Calculated properties

bare Cu(111) surface, surface Cu atom (bonded to 9 Cu, and to N of the adsorbate; 0.2 Å above the adsorbate-free surface's top heavy atom; one of 2 alike) beside intact adsorbed Sb(NMe2)3, coverage 1.14 per nm² / RPBE ΔSCF on r²SCAN+rVV10 geometries (remark: its lab check passed, but had no case like this) / Cu 2p3/2 binding energy (referenced to the Fermi level, calibrated to one measured line) 932.56 eV / copper 2p3/2 core-electron binding energy shift (ΔCEBE) from the same level in the substrate -0.25 eV